First-principles data

compound; space group; theory; remark; result
MnCr3Ga2; Amm2; TPSS; doubtful: it includes the strain energy of another functional's geometry; energy of mixing from Mn2Ga and Cr2Ga in the I4/mmm structure -13.11 meV/atom
tetragonal ordered Cs₀.₅Rb₀.₅NaSe₀.₂₅S₀.₇₅; I4mm; DFT-PBEsol; -; energy of formation -1.1 eV/atom